| Formula | Case | Functional | Remark | Carbon–hydrogen bond length [Å] | Perpendicular height above the outermost heavy atom of the adsorbate-free substrate [Å] |
|---|---|---|---|---|---|
| amorphous SiO2 with 4.1 OH per nm² | C atom (bonded to 3 H and In; C-In 2.16 Å) of intact adsorbed InMe3, coverage 0.69 per nm² | r²SCAN+rVV10 | one small patch, and a learned potential made the glass; the surface is metastable, as it has a lower form | 1.09 | 1.8 |